{"compound": "(101)-oriented alpha-cristobalite SiO2 with 4.9 Q3 Si-OH surface sites per nm²", "system": "band of the O-H stretch of OH bonded to Al (one mode per cell) at the reacting site after the step Al-O-H* + Hf(NMe2)4 → Al-O-Hf(NMe2)3* + HNMe2 (earlier: AlMe3 monomer binds at O-H and loses Me as CH4, then H2O replaces the grafted group's Me with OH, releasing CH4 (twice)), A_cell = 1.6 nm²", "method": "r2SCAN+rVV10", "remark": "such values missed their lab check in r2SCAN+rVV10; the product may have lower forms", "harmonic frequency ω [cm^-1]": 3880, "anharmonicity-corrected wavenumber (Morse model) [cm^-1]": 3695, "ν̃_harm with H replaced by ²H [cm^-1]": 2826}